Calculated properties

According to MACE-MPA-0 (machine-learned potential), tetragonal Rb2ZrCl4Br2 [I4/m, #87] has a bulk elastic modulus of 4 GPa. According to PET-OMAD-S (machine-learned potential), a cubic In2Ge(110) slab [Fm-3m, #225] (9.5-Å-thick slab) has a specific surface energy of 0.4 J/m^2. At the r2SCAN+SOC level, a neutral Ca interstitial in tetragonal Ca2Pt3AlGe4 [P-4m2, #115] (relative to the pure elements, supercell of 30 atoms) (remark: doubtful: it includes the strain energy of another functional's geometry) shows an E_form of 2.5 eV. According to PBEsol, a trigonal CoAg2Cu3(10-10) slab [P-3m1, #164] (6.9-Å-thick slab) has an average DOS within approximately ±0.2 eV of the Fermi level of 0.608 states/eV per atom, a spin polarization P close to the Fermi level of -47.54 % and a largest local magnetic moment (spin contribution) of 1.722 μ_B. According to HSE06, trigonal HgPo [P3121, #152] has a calculated E_g (direct) of 0.658 eV. According to HSE06, a rhombohedral Mn2AuC(11-20) slab [R-3m, #166] (7.2-Å-thick slab) (remark: doubtful: it includes the strain energy of another functional's geometry) has a specific surface energy of 1.6 J/m^2. According to r2SCAN, Si on the In site (next to 4 N) in monoclinic In4N3As [Cm, #8] (1 in every 16 substituted) has an a of 13.62 Å, a b of 3.702 Å, a lattice parameter c of 6.439 Å, an average distance from the impurity site to the 4 nearest atoms of 1.845 Å and a relative variation of the volume per atom of -2.590 %. At the HSE06 level, the (010) surface of ScGaN2 [Cm] (5.1 Å film) shows a calculated band gap E_g of 2.5 eV. At the vdW-DF level, monoclinic BaRuO4F [C2/m, #12] shows a largest local magnetic moment (spin contribution) of 0.487 μ_B. At the HSE12s level, a monoclinic Cs6AlSb3(010) slab [P21/m, #11] (9.7-Å-thick slab) shows an electron affinity of 1.8 eV. At the HISS level, an orthorhombic Ag2SiSe3(100) slab [Cmc21, #36] (18.0-Å-thick slab) shows an ionisation energy of 6.3 eV. According to r2SCAN+rVV10+SOC, cubic KLaTa2O6 [Fm-3m, #225] has an average DOS within approximately ±0.4 eV of the Fermi level of 0.279 states/eV per atom. At the PBEsol+D3(BJ) level, Sb on the Sn site in tetragonal SnSi5C6 [P-4m2, #115] (1 in every 4 substituted) (remark: doubtful: it includes the strain energy of another functional's geometry) shows a substitution energy E_sub of 1.4 eV. According to BEEF-vdW, a monoclinic Y6As5Bi(010) slab [C2/m, #12] (18.6-Å-thick slab) (remark: doubtful: it includes the strain energy of another functional's geometry) has a specific surface energy of 1.4 J/m^2. At the PBEsol level, substitutional Ti in hcp Fe (1 in every 36 substituted) (remark: doubtful) shows a substitution energy E_sub of 0.0 eV. At the r2SCAN+rVV10 level, a cubic TiPdNiGa(110) slab [F-43m, #216] (8.5-Å-thick slab) shows a vacuum work function of 4.4 eV. At the HISS level, a trigonal ordered NbW0.5Mo0.5C2(11-20) slab [P3m1, #156] (5.9-Å-thick slab) shows an average DOS within approximately ±0.2 eV of the Fermi level of 0.383 states/eV per atom. According to GW (G₀W₀@r2SCAN), a two-dimensional crystal of monoclinic ordered HfS1.5Se0.5 [Pm, #6] (thickness 1 layer) has a calculated E_g (direct) of 2.478 eV. According to r2SCAN, a cubic Y2CuGa(110) slab [Fm-3m, #225] (9.9-Å-thick slab) has a vacuum work function of 3.5 eV. At the r2SCAN+rVV10 level, the neutral Ta vacancy (14-fold site) in tetragonal Ta3Nb4Fe [P4/mmm, #123] (32-atom supercell) (remark: doubtful) shows a total spin moment per cell of 3.531 μ_B. At the r2SCAN level, a (100) surface slab of CaMgBi (with a thickness of about 9 Å, orientation given in the ordered crystal's own axes) shows a vacuum work function of 3.7 eV. According to PBEsol, a cubic CaPtSi(001) slab [P213, #198] (12.6-Å-thick slab) has a specific surface energy of 1.4 J/m^2. At the LDA level, a (100) film of BeZn2Te3 (about 8 Å thick ({110} on the underlying cubic axes), with O for the outermost Te) shows a calculated band gap E_g of 1.0 eV. According to HSE06, a neutral Mo interstitial in MoO2Cl2 [Cc] (30-atom cell) (remark: doubtful: the result may have an error that comes from the set-up or the analysis) has a largest local magnetic moment (spin contribution) of 1.977 μ_B. According to r2SCAN+rVV10, CrNi5 [P4/mmm] has an atomic volume of 11 Å^3/atom. At the r2SCAN+D3(BJ)-ATM level, trigonal MgRh3In2 [P-3m1, #164] shows an average DOS within approximately ±0.2 eV of the Fermi level of 0.236 states/eV per atom. At the PBEsol level, an orthorhombic NbPt2(100) slab [Immm, #71] (4.2-Å-thick slab) shows an average DOS within approximately ±0.2 eV of the Fermi level of 1.182 states/eV per atom. At the r2SCAN+rVV10 level, triclinic Zn2MnNbO6 [P1, #1] shows an effective mass of electrons of 1.04 m₀. According to PBEsol, a neutral Na vacancy (site 4 of 4) in Na4FeO3 [Cc] (32-atom cell, from the pure elements) has an E_form of 1.1 eV. At the r2SCAN level, Al on the Zn site in cubic RhZnSn [F-43m, #216] (1 in every 8 substituted) shows an a of 6.076 Å, an average distance from the impurity site to the 4 nearest atoms of 2.593 Å and a relative variation of the volume per atom of 0.067 %. At the PBEsol level, monoclinic La2Ni2Ga [C2/c, #15] shows a Debye temperature from elastic constants of 237.8 K. According to PBEsol, Ti2Nb2Mo5 [Immm] has an atomic volume of 16 Å^3/atom.